Computed values

r2SCAN+D3(BJ) run on Sb₄Se₄Br₃Cl [P3m1] finished: directionally averaged hole effective mass (harmonic mean) = 0.878 m₀, highest Γ-point phonon frequency of the simulation cell = 217.2 cm⁻¹, ΔE_mix vs. P3m1 SbSeCl and P3m1 SbSeBr = 0.942 meV/atom